Crystal & Symmetry & Case & Theory & Remark & Result \\
\hline
Sr-Mg-Pt-Sn compound SrMgPt2Sn & I-4m2 & (100) face, 8.7 Å film & PBEsol & - & work function 3.66 eV \\
Sc-Ni-Al compound ScNiAl & P31m & neutral Ni vacancy defect (v_Ni) (9-fold site), 27-atom cell, from the pure elements & PBEsol & - & formation energy 1.60 eV \\
Cs4Tl2Rh2BrCl11 & P4mm & far pair & HSE06 & - & lattice constant a 10.80 Å; lattice constant c 10.94 Å; shortest distance between the two Br atoms 4.926 Å \\
Mg-Rh-Ag compound Mg5RhAg & P4/mmm & neutral Rh vacancy defect (v_Rh), 28-atom cell, from the pure elements & MACE-MPA-0 (machine-learned potential) & - & formation energy 1.71 eV \\
ilmenite-type ZnSiO3 & R-3 & Ti substituting for Si, 1 in 8 & r²SCAN & - & lattice constant a 4.793 Å; lattice constant c 13.77 Å; mean distance from the doped site to its 6 nearest neighbours 1.942 Å; change in volume per atom 1.912 % \\
Cs2SnCl2At2 & I4/mmm & - & PBEsol & without LO-TO splitting & highest zone-center phonon 109 cm-1 \\
MgScZr & I4mm & (110) surface, 11.3 Å film & r²SCAN & - & work function 3.48 eV \\
Sc3Au2CuZn3 & P-62m & - & PBEsol & - & formation energy -0.56 eV/atom \\
WMo3Se7Te & Pm & neutral Se vacancy defect (v_Se) (site 7 of 7), 24-atom cell & HSE06 & - & computed widest gap near the Fermi level 0.502 eV; computed gap between filled and empty levels 0.502 eV \\
potassium lithium lutetium antimonide (KLi2LuSb2) & P-3m1 & (11-20) face, 9.2 Å film & HSE06 & - & surface energy 0.47 J/m2 \\
Ta-Nb-Mo compound TaNbMo2 & Cmm2 & (010) face, 4.6 Å film & PBEsol & - & density of states within about 0.2 eV of the Fermi level 1.227 states/eV per atom \\
AgAlTe2 & I-42d & Pt substituting for Ag, 1 in 8 & PBEsol & doubtful: the moment doesn't fit the electron count, so bands are partly filled on this k-mesh & net spin moment of the cell 0.766 μB; largest spin moment on one atom 0.265 μB \\